- Mg2N3Ta in Cmc21, no. 36: r2SCAN, for one domain at 0 K size of the longitudinal piezoelectric coefficient d along c 24.5 pC/N
- Li2S4SnZn in Pmn21, no. 31: r2SCAN, for one domain at 0 K size of the longitudinal piezoelectric coefficient d along c 4.9 pC/N
- MgMo2O4 in Fd-3m, no. 227: r2SCAN+U, for one domain at 0 K size of the longitudinal piezoelectric coefficient d along c 0.0 pC/N
- Mg5Te4S in I-4m2: r2SCAN+rVV10, for one domain at 0 K size of the longitudinal piezoelectric coefficient d along c 0.0 pC/N